Mg2IrAl3 (space group P63/mmc) | PBEsol | lowest zone-center optical phonon frequency (negative if imaginary) 84.54 cm-1
Sc4PdNi2Zn (space group R-3m) | PBEsol | lowest zone-center optical phonon frequency (negative if imaginary) 78.57 cm-1